Simulation summary

## Hg in GaN
VASP (PBE+U) results
barrier to hole capture: 0.427 eV
radiative electron capture coefficient: 0.365 10⁻¹³ cm³/s

## Hg–S center in GaN
VASP (PBE+U) results
barrier to hole capture: 0.0710 eV
log10 of the hole capture coefficient: -6.96 cm³/s
luminescence energy: 2.42 eV

## Zn in Al6Ga30N36
VASP (PBE+U) results
barrier to hole capture: 0.0604 eV
log10 of the hole capture coefficient: -5.12 cm³/s

## Hg–O center in Ga30In6N36
HSE06 configuration-coordinate curves (equal parabolas), with PBE+U band edges corrected to HSE06 results
barrier to hole capture: 8.44e-06 eV

## C impurity in Al8Ga28N36
HSE06 configuration-coordinate curves (equal parabolas), with PBE+U band edges corrected to HSE06 results
barrier to hole capture: 0.259 eV

## Ba impurity in Al4Ga26In6N36
HSE06 configuration-coordinate curves (equal parabolas), with PBE+U band edges corrected to HSE06 results
barrier to hole capture: 0.252 eV

## Hg–O center in Al12Ga24N36
VASP (PBE+U) results
barrier to hole capture: 0.0246 eV
luminescence energy: 3.17 eV
radiative electron capture coefficient: 3.67 10⁻¹³ cm³/s